Simulation summary

| Formula | Method | Formation energy [eV/atom] |
|---|---|---|
| beta-CrHgO4 | r²SCAN+U | -1.2 |